Computed values

formula  space group  case  method  remark  result
gaseous SeMe(OtBu)⁻  -  doublet, anion of: (tert-butoxo)(methyl)selenium  ωB97X-D3(BJ)  -  zero-point energy correction 4.375 eV
monoclinic hafnium(IV) oxide  P2₁/c  Ti-for-Hf substitution complexed with a Sn-for-Hf substitution, charge -1, spin 1/2, about C1 symmetry, nucleus: O with 1 Ti at 2.02 Å and 2 Hf at 2.03 to 2.09 Å, 2.02 Å from the atom with the most spin  DD-PBE0 on HSE06 geometries  -  ¹⁷O Fermi contact term 4.51 MHz; ¹⁷O anisotropic HFCC A_aniso (A∥ = A_iso + 2A_aniso) -1.84 MHz; quadrupolar coupling constant χ of oxygen-17 -1.08 MHz; Voronoi atomic spin population ρ 0.010 electrons
H(ads) layer on the stepped Ir(211) surface  -  15.1 H/nm²  BEEF-vdW on rescaled rev-vdW-DF2 geometries  the same calculation in rev-vdW-DF2 missed its lab check on pure metals  E_ads per H atom (reference ½ H₂ gas, exothermic < 0) -0.38 eV
gaseous RhCp(vtms)  -  name: (cyclopentadienyl)(vinyltrimethylsilane)rhodium  ωB97M-V//ωB97X-D3(BJ)  not checked against measurements  VIE 6.59 eV; adiabatic ionization energy 6.27 eV; EA_ad (rearranged anion structure) 1.05 eV; vertical detachment energy of the rearranged negative ion 1.74 eV